DFT results

SnPbZrTiO6 in R3m by revPBE+U (remark: doubtful: the cell and its end members may not have kept one structure) → energy of mixing from Pb2ZrTiO6 and Sn2ZrTiO6 in the R3m structure 3.033 meV/atom